| Crystal | Space group | System | Theory | Result |
|---|---|---|---|---|
| wurtzite-stannite SnHgAg2Se4 | - | vanadium-on-Sn substitution, 1/4 substitution | r2SCAN | substitution energy -0.67 eV |
| Au3PdLa2Ge4 | C222 | Cd-on-Au substitution (4-fold site), 1/9 substitution | PBEsol | lattice constant a 6.198 Å; lattice constant b 6.215 Å; lattice constant c 10.53 Å; mean distance from the doped site to its 4 nearest neighbours 2.640 Å; change in volume per atom 0.574 % |
| FeCrSi (110) | F-43m | 13.1 Å thick layer | TM | work function 4.70 eV |
| BaAg2GeSe3S | Cm | - | SevenNet-l3i5 (machine-learned potential) | energy of formation -0.74 eV/atom |